Simulation summary

r2SCAN+D3(BJ)-ATM gives the (10-11) face of magnesium zirconate (MgZrO3) in R-3, #148 (8.8 Å thick layer) an ionization potential of 6.58 eV.
SCAN+rVV10 gives the (11-20) face of NiAs-type barium monoxide in P63/mmc, #194 (7.5 Å thick layer) an ionization potential of 1.99 eV. As measured, BaO (Fm-3m) has an ionisation energy of 5 eV (photoemission threshold).
DFT-r2SCAN gives the (100) face of Ge2PtZr2 in P4/mbm, #127 (6.5 Å thick layer) an ionization potential of 3.81 eV.
DFT-HSE06 predicts that the (010) face of CdMg2Se3 in Cc, #9 (12.7 Å thick layer) has an ionization potential of 6.74 eV.
DFT-HSE06 predicts that the (101) surface of Cs2VCl4Br2 in I4/mmm (11.9 Å film) has an ionization potential of 6.98 eV.
optPBE-vdW predicts that a two-dimensional (2D) nanosheet of Br2ClY in C2/m, #12 (number of layers: 3) has an ionization potential of 7.60 eV.
DFT-r2SCAN gives the (100) face of Ge3SeSn2Te4 in Imm2, #44 (8.4 Å thick layer) an ionization potential of 4.45 eV.
HISS+SOC predicts that the (100) face of N2OTaY in Pnma, #62 (8.5 Å thick layer) has an ionization potential of 6.32 eV.